| Crystal | Symmetry | Method | Nearest neighbours (La–Sn) [Å] | Nearest neighbours (La–La) [Å] |
|---|---|---|---|---|
| monoclinic La<sub>7</sub>Sn<sub>3</sub> intermetallic | C2/m, monoclinic | DFT-r2SCAN | 3.33 | 3.36 |